Calculated properties

crystal & symmetry & case & method & remark & static relative permittivity \\
\hline
BaYSe$_2$F & P4/mmm, no. 123 & - & DFT-r2SCAN & - & 26.5 \\
Al$_3$PAs$_2$ & P6$_3$mc, no. 186 & - & DFT-PBEsol & - & 11.3 \\
CsLiZnSe2 & I-4m2 & on the lattice of CsLiZnS2 & DFT-PBEsol & - & 8.8 \\
MgCd$_2$ZnS$_4$ & R3m, no. 160 & - & DFT-PBEsol & - & 8.9 \\
SrAgO$_2$ & C2/m, no. 12 & under uniaxial strain of +2.4% in the [001] direction, other dimensions fixed & DFT-r2SCAN & doubtful & 17.3 \\
Ba$_2$GeO$_4$ & I4/mmm, no. 139 & - & r²SCAN+D3(BJ) & - & 28.4 \\
RbKNaP & F-43m, no. 216 & - & DFT-PBEsol & doubtful & 19.4 \\
InGaAl2P4 & Cm & - & DFT-PBEsol & - & 11.9 \\
Zn$_3$PI$_3$ & Pm, no. 6 & - & DFT-PBEsol & - & 9.3 \\
Rh4As4SeS3 & R3 & - & DFT-PBEsol & - & 23.9 \\
HgMoO4 & C2/c & -2.4% biaxial strain in the (100) plane & DFT-PBEsol & - & 13.6 \\
KNaLi$_2$Be$_4$SbP$_3$ & Cm, no. 8 & - & DFT-r2SCAN & doubtful & 11.9 \\